Simulation summary

With DFT (r2SCAN), we obtain for N_O in Ra2LuMoO6 (space group I4/mmm) (1 in 18) a DOS near E_F (about ±0.4 eV) of 0.344 states/eV per atom.
With r²SCAN+rVV10, we obtain for HfWO4 (space group I41md) a DOS near E_F (about ±0.4 eV) of 0.353 states/eV per atom.
With r²SCAN+SOC, we obtain for W_Hf in ScHfPt4In2 (space group P-6m2) (1 in 4) a DOS near E_F (about ±0.4 eV) of 0.470 states/eV per atom.
Calculations on MoPt3 (space group P4/mmm) with OFR2 yield a DOS near E_F (about ±0.4 eV) of 0.824 states/eV per atom.
Calculations on Ba2YSnO6 (space group Fm-3m) with HISS yield a DOS near E_F (about ±0.4 eV) of 0.629 states/eV per atom, a Voigt–Reuss–Hill shear modulus of 63.17 GPa, a VRH-averaged elastic modulus E of 164.9 GPa, a c11 of 262.6 GPa, a c12 of 80.75 GPa and a c44 of 49.32 GPa.
With DFT (r2SCAN), we obtain for Mg substituting for Ti in rock-salt TiC (space group Fm-3m) (1 in 27) a DOS near E_F (about ±0.4 eV) of 0.181 states/eV per atom.
With HLE17, we obtain for PtAgBi6 (space group R-3) (remark: doubtful) a DOS near E_F (about ±0.4 eV) of 0.517 states/eV per atom.
Calculations on P_N in Zr6N (space group C2/m) (1 in 4) with optPBE-vdW yield a DOS near E_F (about ±0.4 eV) of 0.994 states/eV per atom.
With r²SCAN+SOC, we obtain for Ga_La^{×} in La2Au4Ga3Sb (space group P-4m2) (30-atom cell) a DOS near E_F (about ±0.4 eV) of 0.427 states/eV per atom.
With rVV10, we obtain for In substituting for Sb in MnRhSb (space group F-43m) (1 in 8) a DOS near E_F (about ±0.4 eV) of 0.706 states/eV per atom, a spin polarization near the Fermi level of 3.78 %, a total magnetic moment per cell of 26.96 Bohr magnetons and a largest atomic spin magnetic moment of 3.671 Bohr magnetons.
With DFT (r2SCAN), we obtain for BaSr3Pt8Ge2Sb6 (space group Fmm2) a DOS near E_F (about ±0.4 eV) of 0.452 states/eV per atom.
With BEEF-vdW, we obtain for VSnSe4 (space group P2/m) a DOS near E_F (about ±0.4 eV) of 0.618 states/eV per atom, a spin polarization near the Fermi level of 53.25 % and a largest atomic spin magnetic moment of 1.103 Bohr magnetons.
Calculations on O substituting for C in Nb2GaC MAX phase (space group P63/mmc) (1 in 8) with TM yield a DOS near E_F (about ±0.4 eV) of 0.435 states/eV per atom.
With TASK, we obtain for a neutral Si vacancy (next to 3 Hf and 3 Mo) in Hf3MoC2Si2 (space group P3m1) (32-atom cell) a DOS near E_F (about ±0.4 eV) of 0.324 states/eV per atom.
With DFT (r2SCAN), we obtain for Ti4ZnGe7 (space group I-4m2) a DOS near E_F (about ±0.4 eV) of 0.378 states/eV per atom.
With DFT (r2SCAN), we obtain for Sr2Au3AgAl4 (space group C222) a DOS near E_F (about ±0.4 eV) of 0.446 states/eV per atom.